{"compound": "AlGa3S4Se2", "space_group": "Cm", "method": "r2SCAN", "calculated band gap [eV]": 2.94}
{"compound": "In7As3Sb4", "space_group": "Cm", "system": "neutral indium vacancy (site 6 of 7), supercell of 42 atoms", "method": "CAM-B3LYP", "remark": "doubtful", "net spin moment of the cell [μB]": 1}
{"compound": "Hf5Co4Zn(110) slab", "space_group": "P4/mmm", "system": "6.7-Å-thick slab", "method": "HISS", "net moment [μB/atom]": 0.21}
{"compound": "Sc5ZrRh4", "space_group": "P4/mmm", "method": "PET-OMat-S (machine-learned potential)", "remark": "without LO-TO splitting", "top optical phonon [cm-1]": 331}
{"compound": "HfZrNb2Sn2", "space_group": "I4mm", "system": "neutral Hf vacancy, 30-atom cell", "method": "N12", "density of states within about 0.4 eV of the Fermi level [states/eV per atom]": 0.729}
{"compound": "Sc4Ir3Ag(11-20) slab", "space_group": "R-3m", "system": "6.8-Å-thick slab", "method": "PBEsol", "surface energy [J/m2]": 1.67}
{"compound": "NaNiO2 (sodium nickel dioxide)", "space_group": "Pmmn", "system": "(010) surface plane, 9.0-Å-thick slab", "method": "PBEsol", "surface energy [J/m2]": 0.17}
{"compound": "ScHf5C6", "system": "(010)-oriented film, ~10 Å slab cut parallel to {110} of the cubic parent structure, with Ti occupying the outermost Hf sites", "method": "r2SCAN", "work function [eV]": 4.22}
{"compound": "Fe2NiTe2", "space_group": "Ibam", "method": "HSE06+D3(BJ)", "calculated band gap [eV]": 0.00}
{"compound": "LaNiAl4Ge2(10-10) slab", "space_group": "R-3m", "system": "4.7-Å-thick slab", "method": "PBEsol", "surface energy [J/m2]": 1.35}
{"compound": "Mn4Co3", "space_group": "R-3", "system": "cadmium-for-manganese substitution (next to 6 Co and 2 Mn), on 1 of 16 sublattice sites", "method": "r2SCAN", "substitution energy [eV]": 1.29}
{"compound": "HgZn2SSe2", "space_group": "P3m1", "method": "r2SCAN50", "calculated widest gap near the Fermi level [eV]": 3.357, "calculated gap between filled and empty levels [eV]": 3.357}
{"compound": "V2W", "space_group": "I4/mmm", "system": "titanium-for-vanadium substitution, on 1 of 18 sublattice sites", "method": "PET-OMat-S (machine-learned potential)", "substitution energy [eV]": 0.32}
{"compound": "MgHg2S3(010) slab", "space_group": "Imm2", "system": "18.4-Å-thick slab", "method": "HSE06", "mean distance to the nearest neighbour [Å]": 2.474, "distance between the film's outermost nuclei [Å]": 16.61, "shortest distance between two atoms [Å]": 2.440}
{"compound": "La2NiTiO6(010) slab", "space_group": "P2_1/c", "system": "5.5-Å-thick slab", "method": "WC", "largest spin moment on one atom [μB]": 1.522}
{"compound": "rock-salt columbium carbide", "space_group": "Fm-3m", "method": "PBEsol", "bulk modulus [GPa]": 322, "lab value": "bulk modulus 307 GPa (initial value from lattice parameter compression, shock-based marker pressure scale, high-pressure X-ray diffraction)"}
{"compound": "La5Ag2In", "space_group": "I4/mcm", "system": "neutral lanthanum vacancy (14-fold site), 32-atom supercell, elemental reference states", "method": "HSE06", "remark": "doubtful: it includes the strain energy of another functional's geometry", "defect formation energy [eV]": 1.29}
{"compound": "Ca4Ag2InGa", "space_group": "R-3m", "method": "r2SCAN", "density of states within about 0.4 eV of the Fermi level [states/eV per atom]": 0.594}
{"compound": "CoPt2Ni4(110) slab", "space_group": "C2/m", "system": "10.0-Å-thick slab", "method": "MACE-MPA-0 (machine-learned potential)", "surface energy [J/m2]": 2.42}
{"compound": "Ti5Pd", "space_group": "Cmmm", "method": "PBEsol", "volume [Å³/atom]": 16.0}
{"compound": "Zr2IrPtSi2(100) slab", "space_group": "Pmn2_1", "system": "5.8-Å-thick slab", "method": "SCAN+rVV10", "remark": "doubtful: it includes the strain energy of another functional's geometry", "surface energy [J/m2]": 2.76}
{"compound": "In2Al8N8SbAs", "space_group": "P-4", "method": "PBEsol", "remark": "doubtful", "hole mass (harmonic mean over directions) [m_e]": 2.027}
{"compound": "MgPd5Al4(110) slab", "space_group": "P4/mmm", "system": "6.4-Å-thick slab", "method": "HSEsol", "work function [eV]": 4.71}
{"compound": "Na4AgCl5", "space_group": "C2/m", "system": "Se substituting for Cl (site 2 of 3), 1 in 15", "method": "HSE06", "calculated widest gap near the Fermi level [eV]": 2.236, "calculated gap between filled and empty levels [eV]": 1.614, "net spin moment of the cell [μB]": 1, "largest spin moment on one atom [μB]": 0.516}
{"compound": "Cd6ZnS2Se5", "space_group": "R3m", "system": "gallium-for-cadmium substitution (site 1 of 6), on 1 of 24 sublattice sites", "method": "HSE06", "calculated widest gap near the Fermi level [eV]": 1.132, "calculated gap between filled and empty levels [eV]": 0.000}
{"compound": "Sc4InAlN6", "space_group": "P3m1", "system": "phosphorus-for-nitrogen substitution (site 1 of 6), on 1 of 24 sublattice sites", "method": "r2SCAN", "lattice constant a [Å]": 3.187, "lattice constant c [Å]": 15.49, "mean distance from the doped site to its 6 nearest neighbours [Å]": 2.397, "change in volume per atom [%]": 2.602}
{"compound": "TaReS4", "space_group": "P-1", "system": "chlorine-for-sulfur substitution (site 3 of 4), on 1 of 24 sublattice sites", "method": "r2SCAN+D3(BJ)", "substitution energy [eV]": -0.38}
{"compound": "TaNb2Rh3", "space_group": "P4/mmm", "system": "Hf substituting for Ta, 1 in 4", "method": "r2SCAN", "substitution energy [eV]": -0.22}
{"compound": "TiNb2C(10-10) slab", "space_group": "P6_3/mmc", "system": "10.6-Å-thick slab", "method": "PBEsol", "density of states within about 0.2 eV of the Fermi level [states/eV per atom]": 1.181}
{"compound": "SrCuGe", "space_group": "P6_3/mmc", "system": "neutral germanium-on-copper antisite, supercell of 24 atoms", "method": "PBEsol", "density of states within about 0.4 eV of the Fermi level [states/eV per atom]": 0.467}
{"compound": "Nb5Ge", "space_group": "Cmmm", "method": "PBEsol", "elastic Debye temperature [K]": 265.4}
{"compound": "Ta2W2S7Te", "space_group": "P3m1", "method": "rVV10", "density of states within about 0.4 eV of the Fermi level [states/eV per atom]": 0.376}